DFT results

Formula & System & Theory & Remark & Result \\
\hline
InGaZnO$_4$ in a low-density amorphous state at 4.75 g/cm³ & Ga atom (with a share of the trapped electrons; neighbours O at 1.86, 1.87 and 2.00 Å; nearest metal In at 2.77 Å; 1.63 Å from the defect) at an O vacancy (charge 0; the missing O was bonded to 1 In and 1 Ga; nearest metals In at 1.6 Å, Ga at 1.6 Å, In at 3.2 Å, Zn at 3.6 Å and Ga at 3.8 Å) & DFT-r2SCAN & such values missed their lab check; a learned potential made the glass; the sign means little, as η is near 1 & quadrupole coupling C_Q of ⁷¹Ga 17.6 MHz; field-gradient asymmetry η 0.95 \\
amorphous form of Ga$_2$O$_3$ & Ga atom (bonded to 4 O at 1.83 to 1.91 Å), defect-free, melt-quenched sample 2 & LAK on r²SCAN geometries & such values missed their lab check; a learned potential made the glass & quadrupole coupling C_Q of ⁷¹Ga 16.2 MHz \\